Simulation summary

monoclinic HfO2 [No. 14], complex formed by a substitutional tungsten impurity at the hafnium site and a substitutional zirconium impurity at the hafnium site; r²SCAN; binding energy of the complex (W_Hf (q = +2) + Zr_Hf (q = 0) -> (W_Hf-Zr_Hf) (q = +2), > 0 is attractive) 0.02 eV; binding energy of the complex (W_Hf (q = +1) + Zr_Hf (q = 0) -> (W_Hf-Zr_Hf) (q = +1), > 0 is attractive) 0.01 eV; binding energy of the complex (W_Hf (q = 0) + Zr_Hf (q = 0) -> (W_Hf-Zr_Hf) (q = 0), > 0 is attractive) 0.01 eV; binding energy of the complex (W_Hf (q = -1) + Zr_Hf (q = 0) -> (W_Hf-Zr_Hf) (q = -1), > 0 is attractive) -0.17 eV